DFT results

RbOsF8 (space group P4/nmm)
functional: r²SCAN shifted to the HSE06 gap
onset of direct absorption at 1 per μm: 2.89 eV
theoretical onset above band gap: 0.01 eV
onset of direct absorption at 10 per μm: 4.67 eV
direct absorption at 589 nm: 0.00 per μm
efficiency of an ideal solar cell 0.5 μm thick by direct absorption: 1.2 %

Ca3Au2Ge (space group Cmmm)
functional: r²SCAN
electrons per atom (filled shells, Au 5d): 9.8
band centre from the Fermi level (filled shells, Au 5d): -4.57 eV
electrons per atom (filled shells, Ge 4s): 1.8
band centre from the Fermi level (filled shells, Ge 4s): -7.96 eV
electrons per atom (filled shells, Ge 4p): 3.8
band centre from the Fermi level (filled shells, Ge 4p): -1.61 eV

Th2(BO4)(PO4) (space group P2_1/c)
functional: r²SCAN
distance to the next valence band: 0.00 eV

Au4In2Bi3 (space group C2/m)
functional: r²SCAN+rVV10
permittivity at 633 nm (ε1): -16
permittivity at 633 nm (ε2): 23

Cs4AuH3 (space group Pmmm)
functional: r²SCAN+rVV10
hole mass (along a): 0.85 m_e
hole mass (along c): 0.98 m_e
hole mass (along b): 1.1 m_e

Mn2FeAl3 (space group P4/mmm)
functional: r²SCAN
interband ε2 (3 eV): 10
interband ε2 (5 eV): 10

Li2AgThCl8 (space group P-1)
functional: r²SCAN+rVV10
energy above hull: 77 meV/atom
cohesive energy: 3.79 eV/atom
density: 3.63 g/cm³
formation energy with spin-orbit coupling: -1.854 eV/atom

Mg5TiPd6 (space group Cmmm)
functional: r²SCAN
unscreened plasma energy of free electrons: 4.64 eV
least unscreened plasma energy over polarisations: 3.36 eV
lowest plasmon: 7.98 eV
plasmonic quality −ε1/ε2 at 633 nm: 0.68
sunlight absorbed by an opaque piece: 33 %
daylight through a 10 nm film: 30 %

ZnGa2Al (space group P4/mmm)
functional: r²SCAN
width of hyperbolic range: 0.00 eV
mean interband ε2 from 800 to 2500 nm: 65

Ba2YPd3Sb4 (space group P-4m2)
functional: r²SCAN+rVV10
reflectance (450 nm): 41 %
reflectance (550 nm): 35 %
reflectance (633 nm): 35 %
reflectance (650 nm): 35 %

Li2MgHfO4 (space group I-4m2)
functional: r²SCAN
mean Bader basin volume (Li): 3.0 Å³
mean Bader basin volume (Mg): 4.5 Å³
mean Bader basin volume (Hf): 9.7 Å³
mean Bader basin volume (O): 14.5 Å³

Li4NiPdO6 (space group C2)
functional: r²SCAN+U shifted to the HSE06 gap
refractive index at long wavelengths: 2.49
electronic permittivity: 6.20
refractive index at 589 nm: 2.69
birefringence at long wavelengths: 0.209
birefringence at 589 nm: 0.258
Abbe number: 8.5